First-principles data

At the r2SCAN meta-GGA level, interstitial Cu in ZrO2 [P42/nmc] shows a Q$_{Bader}$(Cu), q = +2 of 1.06 e, a Q$_{Bader}$(Cu), q = +1 of 0.70 e and a Q$_{Bader}$(Cu), q = -1 of 0.07 e.